Simulation summary

DFT (r2SCAN) predicts that ScPt2 (#227) has a shear elastic modulus of 85 GPa and an E-modulus of 222 GPa. DFT (r2SCAN) predicts that Re2OsC (#187) has a shear elastic modulus of 271 GPa and an E-modulus of 671 GPa. DFT (r2SCAN) gives LiPt2 (#194) a shear elastic modulus of 26 GPa and an E-modulus of 72 GPa. r²SCAN+rVV10 predicts that Tm2TeO6 (#148) (without spin polarization) has a shear elastic modulus of 30.6 GPa and an E-modulus of 61.4 GPa. DFT-PBE gives wurtzite-derived Mg2PN3 a shear elastic modulus of 86 GPa and an E-modulus of 217 GPa. DFT (r2SCAN) predicts that La2Mn2O3Se2 (I4/mmm) has a shear elastic modulus of 45 GPa and an E-modulus of 114 GPa. r²SCAN+rVV10 gives SbO2F (#36) a shear elastic modulus of 30.2 GPa and an E-modulus of 78.3 GPa. DFT (r2SCAN) predicts that ReRu2B3 (#109) has a shear elastic modulus of 203 GPa and an E-modulus of 507 GPa. DFT-PBE predicts that WIr (#123) has a shear elastic modulus of 195 GPa and an E-modulus of 491 GPa. DFT-PBE gives Sc2CoNiGa2 (#11) (without spin polarization) a shear elastic modulus of 37 GPa and an E-modulus of 101 GPa. r²SCAN+rVV10 gives RbCo2TeO6 (C2) a shear elastic modulus of 30 GPa and an E-modulus of 79 GPa. r²SCAN+rVV10 predicts that NaAuS (P42/ncm) has a shear elastic modulus of 11 GPa and an E-modulus of 31 GPa.